O-terminated TiN(111) with 1 ML O on the sites of the next N layer and H on 1/3 of the O atoms, reaction O-H* + HfCpCl3 → O-Hf(C5H5)Cl2* + HCl (HfCpCl3 = trichloro(cyclopentadienyl)hafnium), supercell area of 0.93 nm² by rev-vdW-DF2//r²SCAN+rVV10 (remark: not checked against measurements; other bonds change too) => reaction energy before product desorption, relative to the separated reactants -1.00 eV, overall energy change of reaction from isolated reactants to isolated products -0.66 eV, product desorption energy 0.34 eV
HfCl4 adsorbed on the clean Ti(0001) surface, non-dissociative adsorption, θ = 0.84 nm⁻² by vdW-DF2 (remark: the same calculation in r2SCAN+rVV10 missed its lab check; may include a change of the slab's magnetic state; at best metastable, as a reacted form is lower in r2SCAN+rVV10) => adsorption energy (negative if bound) -3.35 eV
sellaite (magnesium fluoride), Cu interstitial by r²SCAN with HSE06 band edges (remark: a lower state may be missing; less sure for a partly filled d or f shell; a charge may not be stable; an unsure finite-size correction; the carriers may be the host's own; the host's gap may be too narrow) => triple donor level (3+/2+) above Ev 0.29 eV, triple donor level (3+/2+) below Ec 9.18 eV
Zn0.67Mg0.33O in the NaCl (B1) structure containing 16.7% beryllium on the metal sites, unstressed, disorder represented by a single Zn24Mg16Be8O48 quasirandom cell by PBEsol (remark: the same calculation in r2SCAN+rVV10 missed its lab check) => ΔE relative to wurtzite 149.2 meV per formula unit
SF4 adsorbed on hydroxylated α-quartz SiO2(0001) with 9.7 geminal OH groups per nm², non-dissociative adsorption, θ = 0.70 nm⁻² by ωB97M-V//r²SCAN+rVV10 (remark: the same calculation in r2SCAN+rVV10 missed its lab check) => adsorption energy (negative if bound) -0.34 eV
W(110)/m-HfO2(010)/W(110) stack with an interstitial O, 1.7 Å from the outermost atomic plane of the electrode at interface 1, 9.4×10¹³ cm⁻² by r2SCAN (remark: one site in one model; only its sign was checked against measurements) => electron Schottky barrier shift (positive if the effective work function rises) 0.07 eV
transition state for diffusion of N into the ferromagnetic Co(0001) surface, 2.1 nitrogen atoms nm⁻², on the path linking the energetically preferred surface and subsurface (to 2.15 Å depth) positions by rev-vdW-DF2 => largest shift in a host atom's position 0.28 Å, host-lattice distortion energy E_dist 1.02 eV
Mo(110) slab with a p(2×1) array of O adatoms in threefold-coordinated hollows (½ monolayer), C atom (bonded to 3 H and Si; one of 2 alike) of intact adsorbed SiMe2(NMe2)2, coverage = 0.89/nm2 by r²SCAN on r²SCAN+rVV10 geometries (remark: the hole is probably overscreened in this small cell) => final-state partial charge on C from Bader analysis, including the charge of the core hole -1.37 e, screening electrons gained by the adsorbate with the core hole (Bader count, which overstates charge transfer) 0.35